RuTlF6 [R-3m], (11-20) surface, 7.7 Å film by r²SCAN => largest spin moment on one atom 2.170 μB
ilmenite LiNbO3, Sb-on-Nb substitution, 1-in-8 replacement by PBEsol+DMFT => largest lasting moment of a d shell in the paramagnet 0.062 μB, largest instantaneous moment of a d shell 1.366 μB
cubic CaLa2O4 [Fd-3m], F-on-O substitution, 1-in-16 replacement by r2SCAN+rVV10 => net spin moment of the cell 1 μB, largest spin moment on one atom 0.089 μB
Ga8PAs7 [Fmm2], neutral P-on-As antisite (site 1 of 3), 32-atom cell, from the pure elements by HSE06 (remark: doubtful: it includes the strain energy of another functional's geometry) => defect formation energy -0.04 eV
cubic Ni3Rh(1 1 1) surface [Pm-3m], slab thickness = 4.1 Å by HSE06 => density of states within about 0.2 eV of the Fermi level 0.277 states/eV per atom, spin polarisation near the Fermi level -9.86 %, largest spin moment on one atom 1.192 μB
cubic AuBiSn [F-43m] by PET-OMAD-S (machine-learned potential) => elastic constant C11 86.07 GPa, elastic constant C12 56.95 GPa, elastic constant C44 -5.19 GPa
tetragonal Ni14TaZn [P4/mmm], neutral missing Ni atom (site 4 of 5), pure-element reservoirs, 32-atom supercell by PET-OMat-S (machine-learned potential) => defect formation energy 1.24 eV
NiAuSn4 [P21/c], (001) surface, 9.9 Å film by r2SCAN+rVV10 => density of states within about 0.2 eV of the Fermi level 0.474 states/eV per atom
tetragonal La2Sb2Y [P4/mbm], Ga-on-Sb substitution, 1-in-16 replacement by r²SCAN => density of states within about 0.4 eV of the Fermi level 0.789 states/eV per atom
orthorhombic AsBa2SbY2 [Cmcm] by MACE-MPA-0 (machine-learned potential) => transverse speed of sound in a polycrystal 1.809 km/s, elastic Debye temperature 183.9 K
TiCo2Al5 [P2/m] by HSE06 => volume 13.7 Å³ per atom
monoclinic N3NbTiZr [C2/c], neutral Nb antisite on the Zr site, 36-atom supercell by HSE06 => density of states within about 0.4 eV of the Fermi level 0.314 states/eV per atom
orthorhombic Cd2KMg6P6Rb [Fmm2] by mBEEF => volume 24.3 Å³ per atom
tetragonal Ni2SnZr2(1 0 0) surface [P42/mnm], slab thickness = 7.0 Å by PET-OMat-S (machine-learned potential) => surface energy 1.65 J/m²
orthorhombic Mg4SrZn [Pmma], neutral missing Sr atom, 48-atom supercell by HSE03 => density of states within about 0.4 eV of the Fermi level 0.440 states/eV per atom
trigonal MnO6Pd2 [P-31m], sheet, 1L by PBEsol+SOC => largest spin moment on one atom 2.714 μB, largest orbital moment on one atom, in size 0.020 μB